a-InGaZnO4 (low density, 5.24 g/cc), O atom (bonded to 1 In and 2 Ga at 1.86 to 2.12 Å), defect-free, quenched sample 5 / DFT-r2SCAN (remark: such values missed their lab check; a learned potential made the glass) / electric quadrupole coupling constant C_Q of the O-17 nucleus 5.44 MHz / quadrupolar asymmetry parameter ηQ 0.18
In-Ga-Zn oxide (amorphous, 2:1:1 metal atomic ratio), O atom (bonded to 3 In and 1 Ga; 3.42 Å from the defect) at an O vacancy holding one H (charge +1; as H on metal; the missing O was bonded to 2 In and 2 Zn; nearest metals Zn at 2.0 Å, In at 2.2 Å, In at 2.2 Å, Zn at 2.5 Å and Zn at 3.5 Å) / LAK on r2SCAN geometries (remark: such values missed their lab check; a learned potential made the glass) / electric quadrupole coupling constant C_Q of the O-17 nucleus -3.27 MHz
a-In-Zn-O (cation ratio In:Zn = 1:5), O atom (neighbours Zn at 1.95 Å (which has 4 O), Zn at 2.04 Å (5 O), Zn at 2.05 Å (4 O), Zn at 2.11 Å (4 O); 1.92 Å from the defect) at an O vacancy (charge +2; the missing O was bonded to 4 Zn; nearest metals Zn at 1.9 Å, Zn at 2.0 Å, Zn at 2.1 Å, Zn at 2.5 Å and Zn at 2.9 Å) / LAK on r2SCAN geometries (remark: such values missed their lab check; a learned potential made the glass) / electric quadrupole coupling constant C_Q of the O-17 nucleus 1.56 MHz / quadrupolar asymmetry parameter ηQ 0.41
amorphous In-Ga-Zn oxide (In:Ga:Zn = 3:1:2), O atom (bonded to 3 In and 1 Zn; to 2 In and 1 Zn without the defect; 3.06 Å from the defect) at an O vacancy holding one H (charge +1; as H on metal; the missing O was bonded to 3 In and 1 Ga; nearest metals In at 2.0 Å, In at 2.2 Å, In at 2.3 Å, Ga at 2.8 Å and Zn at 3.2 Å) / HSE06 on r2SCAN geometries (remark: such values missed their lab check; a learned potential made the glass; the sign means little, as η is near 1) / electric quadrupole coupling constant C_Q of the O-17 nucleus 3.06 MHz
amorphous In-Ga-Zn oxide (In:Ga:Zn = 1:1:4), O atom (bonded to 3 In and 1 Zn; 2.88 Å from the defect) at interstitial H (charge -1; as H on metal; nearest metals In at 1.8 Å, In at 2.0 Å, Zn at 3.0 Å, Zn at 3.0 Å and Zn at 3.2 Å) / LAK on r2SCAN geometries (remark: such values missed their lab check; a learned potential made the glass; usually not the lowest form at this charge; includes a lasting rearrangement of the glass) / electric quadrupole coupling constant C_Q of the O-17 nucleus 2.20 MHz
amorphous In-Zn oxide (In:Zn = 5:1), O atom (bonded to 3 In; 1.67 Å from the defect) at interstitial H (charge -1; as a hydroxyl; nearest metals In at 2.4 Å, In at 2.6 Å, In at 2.6 Å, In at 2.9 Å and In at 3.0 Å) / HSE06 on r2SCAN geometries (remark: such values missed their lab check; a learned potential made the glass; it may ionize in a larger cell; metals trap two of the electrons, and in HSE06 such forms are almost never as stable as charge +1; includes a lasting rearrangement of the glass) / electric quadrupole coupling constant C_Q of the O-17 nucleus -2.57 MHz